alpha-Al2O3 in R-3c, no. 167, pair made of a germanium atom occupying an aluminum lattice site and a carbon atom occupying an oxygen lattice site, charge 0, spin 1/2, about C1 symmetry, nucleus: O with 4 Al at 1.86 to 1.99 Å, 2.74 Å from the atom with the most spin, mean of 2 alike
functional: PBEsol on HSE06 geometries
isotropic ¹⁷O HFCC: -23.7 MHz
A_dip(¹⁷O) (A∥ = A_iso + 2A_dip): -6.76 MHz
e²qQ/h for ¹⁷O: 2.18 MHz
Voronoi spin population of the atom: 0.046 electrons

polar orthorhombic HfO2 in Pca21, no. 29, pair made of a fluorine atom occupying an oxygen lattice site and an aluminum atom occupying a hafnium lattice site, charge +1, spin 1/2, on the O site with 3 Hf at a mean 2.10 Å, about C1 symmetry, nucleus: O with 1 Al at 1.98 Å, 2 Hf at 2.08 to 2.25 Å and 1 O at 2.26 Å, 2.26 Å from the atom with the most spin
functional: DD-PBE0 on HSE06 geometries
remark: a lower, rearranged state exists; the electron may be partly the host's own
isotropic ¹⁷O HFCC: -53.1 MHz
A_dip(¹⁷O) (A∥ = A_iso + 2A_dip): -48.0 MHz
e²qQ/h for ¹⁷O: -3.74 MHz
Voronoi spin population of the atom: 0.292 electrons

monoclinic ZrO2 in P21/c, Si on Zr's site next to a vacancy of O, charge +1, spin 1/2, on the O site with 3 Zr at a mean 2.09 Å, about C1 symmetry, nucleus: O with 4 Zr at 2.12 to 2.34 Å, 2.12 Å from the atom with the most spin
functional: DD-PBE0 on HSE06 geometries
remark: this charge is never the stable one
isotropic ¹⁷O HFCC: -8.85 MHz
A_dip(¹⁷O) (A∥ = A_iso + 2A_dip): -1.71 MHz
e²qQ/h for ¹⁷O: -0.64 MHz
Voronoi spin population of the atom: 0.013 electrons

HfO4Zr in Pc, no. 7, cobalt atom occupying a hafnium lattice site, polar orthorhombic phase, Hf and Zr in alternate (001) planes, charge 0, spin 5/2, about C1 symmetry, nucleus: O with 1 Co at 2.05 Å, 2 Zr at 2.13 to 2.25 Å and 1 Hf at 2.26 Å, 2.05 Å from the atom with the most spin
functional: PBEsol on HSE06 geometries
remark: a lower, rearranged state exists
isotropic ¹⁷O HFCC: -10.2 MHz
A_dip(¹⁷O) (A∥ = A_iso + 2A_dip): -4.55 MHz
e²qQ/h for ¹⁷O: -2.18 MHz
Voronoi spin population of the atom: 0.195 electrons

rutile GeO2 in P42/mnm, Cr on Ge's site, charge -1, spin 3/2, about D2h symmetry, nucleus: O with 3 Ge at 1.87 to 1.92 Å, 3.94 Å from the atom with the most spin, mean of 8 alike
functional: PBEsol on HSE06 geometries
isotropic ¹⁷O HFCC: -0.66 MHz
A_dip(¹⁷O) (A∥ = A_iso + 2A_dip): -0.21 MHz
e²qQ/h for ¹⁷O: 7.78 MHz
Voronoi spin population of the atom: 0.002 electrons

β-Ga2O3, pair made of a nitrogen atom occupying an oxygen lattice site and a lithium atom occupying a gallium lattice site, charge +2, spin 1/2, on the Ga site with 4 O at a mean 1.84 Å and the O site with 3 Ga at a mean 1.87 Å, about C1 symmetry, nucleus: O with 1 N at 1.33 Å and 2 Ga at 2.17 to 2.22 Å, 1.33 Å from the atom with the most spin
functional: HSE06
isotropic ¹⁷O HFCC: -28.4 MHz
A_dip(¹⁷O) (A∥ = A_iso + 2A_dip): -32.0 MHz
e²qQ/h for ¹⁷O: -13.0 MHz
asymmetry parameter η: 0.22
Voronoi spin population of the atom: 0.173 electrons
s-orbital spin population in the atom's PAW sphere: 0.004 electrons

rutile O2Sn, osmium atom occupying a tin lattice site, charge +3, spin 1/2, about D2h symmetry, nucleus: O with 1 Os at 1.89 Å and 2 Sn at 2.18 to 2.23 Å, 1.89 Å from the atom with the most spin, mean of 4 alike
functional: PBEsol on HSE06 geometries
isotropic ¹⁷O HFCC: -5.52 MHz
A_dip(¹⁷O) (A∥ = A_iso + 2A_dip): -8.38 MHz
e²qQ/h for ¹⁷O: -2.49 MHz
Voronoi spin population of the atom: 0.059 electrons

zincite (OZn), pair made of a sodium atom occupying a zinc lattice site and a silver atom occupying a zinc lattice site, charge -1, spin 1/2, about Cs symmetry, nucleus: O with 3 Zn at 1.93 to 1.97 Å and 1 Ag at 2.12 Å, 2.12 Å from the atom with the most spin
functional: HSE06
remark: sensitive to the k-mesh
isotropic ¹⁷O HFCC: -9.86 MHz
A_dip(¹⁷O) (A∥ = A_iso + 2A_dip): -12.3 MHz
e²qQ/h for ¹⁷O: -0.89 MHz
asymmetry parameter η: 0.21
Voronoi spin population of the atom: 0.069 electrons
s-orbital spin population in the atom's PAW sphere: 0.002 electrons

C-type O3Y2, pair made of a hafnium atom occupying an yttrium lattice site and a calcium atom occupying an yttrium lattice site, charge +1, spin 1/2, on the Y site with 6 O at a mean 2.28 Å and the Y site with 6 O at a mean 2.28 Å, about C1 symmetry, nucleus: O with 4 Y at 2.26 to 2.35 Å, 2.83 Å from the atom with the most spin
functional: DD-PBE0 on HSE06 geometries
isotropic ¹⁷O HFCC: -8.68 MHz
A_dip(¹⁷O) (A∥ = A_iso + 2A_dip): -11.1 MHz
e²qQ/h for ¹⁷O: -1.62 MHz
Voronoi spin population of the atom: 0.064 electrons

zircon-type O4SiZr, pair made of a vacant zirconium site and a fluorine atom occupying an oxygen lattice site, charge 0, spin 1/2, about C1 symmetry, nucleus: O with 1 Si at 1.61 Å and 2 Zr at 2.14 to 2.28 Å, 2.71 Å from the atom with the most spin
functional: HSE06
remark: this charge is never the stable one
isotropic ¹⁷O HFCC: -1.08 MHz
A_dip(¹⁷O) (A∥ = A_iso + 2A_dip): -4.25 MHz
Voronoi spin population of the atom: 0.021 electrons
spin-up minus spin-down p occupation in the atom's PAW sphere: 0.020 electrons

periclase (MgO), pair made of a vacant magnesium site and a scandium atom occupying a magnesium lattice site, charge +2, spin 3/2, about C2v symmetry, nucleus: O with 6 Mg at 2.08 to 2.14 Å, 2.93 Å from the atom with the most spin, mean of 4 alike
functional: r²SCAN on HSE06 geometries
remark: in a test radical the isotropic part was over 25% off the all-electron value
isotropic ¹⁷O HFCC: -1.49 MHz
A_dip(¹⁷O) (A∥ = A_iso + 2A_dip): -2.33 MHz

bixbyite In2O3, pair made of a zinc atom occupying an indium lattice site and a hafnium atom occupying an indium lattice site, charge +1, spin 1/2, on the In site with 6 O at a mean 2.19 Å and the In site with 6 O at a mean 2.19 Å, about C1 symmetry, nucleus: O with 1 Zn at 2.06 Å and 3 In at 2.24 to 2.34 Å, 2.6 Å from the atom with the most spin
functional: r²SCAN on HSE06 geometries
remark: a lower, rearranged state exists; in a test radical the isotropic part was over 25% off the all-electron value
isotropic ¹⁷O HFCC: -56.2 MHz
A_dip(¹⁷O) (A∥ = A_iso + 2A_dip): -50.6 MHz